* Ba4LaRu3O12 (C2/m): HSE06 calculated least direct gap 1.65 eV
* PdPtAu2Sn6 (P21/c): r2SCAN nearest neighbours (Pt–Sn) 2.68 Å, nearest neighbours (Pd–Sn) 2.69 Å, nearest neighbours (Au–Sn) 2.73 Å
* Hf2GeSb (P6_3/mmc, hexagonal): r2SCAN reflectance (450 nm) 43 %, reflectance (550 nm) 48 %, reflectance (633 nm) 44 %, reflectance (650 nm) 43 %
* Sc3Hf2TiN6 (C2/m): r2SCAN states at Fermi level with spin-orbit coupling 0.27 per eV per atom, cohesive energy with spin-orbit coupling 6.88 eV/atom
* Na2YPaS4 (P2/m, monoclinic): r2SCAN states at Fermi level with spin-orbit coupling 0.31 per eV per atom
* Nb2V3Pt (P6_3/mmc, hexagonal): r2SCAN quadrupole coupling size (V) 3.11 MHz, highest NQR line (V) 0.654 MHz
* PdPb2 (I4/mcm): r2SCAN plasma frequency 5.61 eV, rms Fermi velocity 7.73 ×10⁵ m/s, resistivity times mean free path 12.8 ×10⁻¹⁶ Ω m², lowest plasma frequency 5.41 eV, highest plasma frequency 5.70 eV, resistivity times mean free path along best axis 12.3 ×10⁻¹⁶ Ω m²
* Rh5Sn7 (I4mm, tetragonal): r2SCAN nearest neighbours (Rh–Sn) 2.58 Å
* La4Ir2In5 (P2/m, monoclinic): r2SCAN mean Bader charge (La) 1.38 e, mean Bader charge (Ir) -1.54 e, mean Bader charge (In) -0.48 e
* SnTa(PO4)3 (R3c, rhombohedral): r2SCAN hydrostatic bulk modulus 82.3 GPa
* RbPt(SO4)2 (P-1, triclinic): HSE06 calculated band gap 1.7 eV
* MgRh2In (Fm-3m, cubic): r2SCAN formation energy -0.6 eV/atom
* Y2RuRhGe2 (Pmc2_1, orthorhombic): r2SCAN electrons per atom (filled shells, Ge 4s) 1.3, band centre from the Fermi level (filled shells, Ge 4s) -9.16 eV, electrons per atom (filled shells, Ge 4p) 2.9, band centre from the Fermi level (filled shells, Ge 4p) -3.16 eV
* Sr3LaB24 (Cmmm): r2SCAN states at the Fermi level 0.052 per eV per atom
* W5Mo (Cmmm): r2SCAN unscreened plasma energy of free electrons 7.27 eV, sunlight absorbed by an opaque piece 38 %, daylight through a 10 nm film 16 %, mean interband ε2 from 800 to 2500 nm 21
* CrAu8Ga2 (C2/m): r²SCAN + SOC magnetic anisotropy constant 0.18 MJ/m³, magnetic anisotropy energy 0.22 meV per magnetic atom, magnetic anisotropy field 1.8 T, magnetic hardness parameter 1.86, bound on the energy product 13 kJ/m³, spin magnetisation 0.26 T